Calculated properties

GaAlS3 [No. 161] by r2SCAN+D4 => hole effective mass m_h* harmonically averaged over directions 0.625 m₀, isotropic shear modulus μ (Hill approximation) 47.93 GPa, polycrystalline Young's modulus (Hill) 124.8 GPa, elastic stiffness coefficient c11 182.8 GPa, elastic stiffness coefficient c12 81.59 GPa, elastic stiffness coefficient c13 57.31 GPa
Cu2GaAlO4 [P-3m1] by DFT-PBE (remark: doubtful) => hole effective mass m_h* harmonically averaged over directions 2.054 m₀
In3AlGa2N6 [No. 8] by DFT-PBEsol => hole effective mass m_h* harmonically averaged over directions 0.191 m₀, isotropic shear modulus μ (Hill approximation) 71.40 GPa, polycrystalline Young's modulus (Hill) 186.0 GPa, highest zone-center phonon frequency of the computed cell 691.1 cm⁻¹, energy of mixing ΔE_mix (reference states: InGaN2 and InAlN2, both in space group R3m) -0.248 meV atom⁻¹
BP [No. 194], nanosheet, 2-layer slab by SCAN => hole effective mass m_h* harmonically averaged over directions 0.167 m₀
In6Te3Se2S [No. 8] by PBE+D3(BJ) => hole effective mass m_h* harmonically averaged over directions 0.258 m₀, energy of mixing ΔE_mix (reference states: In6Se5S and In6Te5S, both in space group Cm) 9.087 meV atom⁻¹
Cd4H5F3 [No. 215] by DFT-PBE => hole effective mass m_h* harmonically averaged over directions 0.447 m₀
Ge2Bi3SbTe8 [No. 6] by rev-vdW-DF2 => hole effective mass m_h* harmonically averaged over directions 0.084 m₀
ordered InTe0.5Se0.5 [No. 160], nanosheet, 1L by PBEsol+D3(BJ) => hole effective mass m_h* harmonically averaged over directions 0.223 m₀